First-principles data

Formula	Space group	Case	Method	Remark	Result
Ti₂Rh₅Si	Pbam	neutral V_Ti, 32-atom cell	DFT (r2SCAN)	-	DOS near EF (about ±0.4 eV) 0.529 states/eV per atom
HfZr₅VSb₂	Amm2	-	DFT-PBEsol	-	DOS near EF (about ±0.4 eV) 0.846 states/eV per atom; Voigt–Reuss–Hill shear modulus 50.91 GPa; Young's modulus E in the Hill approximation 133.3 GPa; maximum phonon frequency at Γ (simulation cell) 253.9 cm-1; mixing enthalpy with respect to P6̄2m Zr₆VSb₂ and P6̄2m Hf₆VSb₂ 9.777 meV atom⁻¹; Poisson's ratio (Hill) 0.309
Ba₇Bi₃O₂	I4/mmm	neutral Bᵢ, 24-atom cell	MS1	doubtful: the average over energy may be far from the value at the Fermi level itself, and can even change the other way	DOS near EF (about ±0.4 eV) 0.287 states/eV per atom
Sc4Ag2ZnAl	R-3m	neutral Al vacancy, 32-atom cell	DFT (r2SCAN)	-	DOS near EF (about ±0.4 eV) 0.842 states/eV per atom
ScCu₄Sn	F4̄3m	Co_Cu, 1 in 16	DFT (r2SCAN)	-	DOS near EF (about ±0.4 eV) 0.455 states/eV per atom
Sr₄CaAl₉	R3̄m	-	DFT (r2SCAN)	-	DOS near EF (about ±0.4 eV) 0.409 states/eV per atom
NbVMo₆	P4/mmm	Ta_Nb, 1 in 4	HSE12s	-	DOS near EF (about ±0.4 eV) 0.421 states/eV per atom
VW	Fd-3m	neutral C interstitial, 32-atom cell	hybrid DFT (HSE06)	-	DOS near EF (about ±0.4 eV) 0.679 states/eV per atom
Zr₄NbC₅	R3̄m	N_C (site 1 of 3), 20% N	rev-vdW-DF2	-	DOS near EF (about ±0.4 eV) 0.254 states/eV per atom
Hf4Ni4BiSb3	Fmm2	-	rVV10	doubtful: the average over energy may be far from the value at the Fermi level itself, and can even change the other way	DOS near EF (about ±0.4 eV) 0.635 states/eV per atom
TiIr₂Ga	I4/mmm	neutral Ir_Ga, 32-atom cell	r2SCAN-L	-	DOS near EF (about ±0.4 eV) 0.336 states/eV per atom
PtCu3	Pm-3m	Be substituting for Cu, 1 in 24	DFT (r2SCAN)	-	DOS near EF (about ±0.4 eV) 0.373 states/eV per atom
PtCoO₂	R3̄m	Ni_Co, 25% Ni	DFT (r2SCAN)	doubtful	DOS near EF (about ±0.4 eV) 0.272 states/eV per atom
VCo₆Ge	P4/mmm	In_Ge, 1 in 4	DFT (r2SCAN)	doubtful	DOS near EF (about ±0.4 eV) 0.799 states/eV per atom; spin polarization near EF -51.62 %; total magnetization of the cell 32.65 μ_B; max. atomic spin moment ms 1.750 μ_B
hafnium disilicide	C2/c	Rh_Si (next to 4 Hf and 4 Si), 1 in 20	r2SCAN+SOC	-	DOS near EF (about ±0.4 eV) 0.270 states/eV per atom
Pd₂Ge	P31m	Pb_Ge (site 1 of 2), 1 in 9	DFT (r2SCAN)	-	DOS near EF (about ±0.4 eV) 0.231 states/eV per atom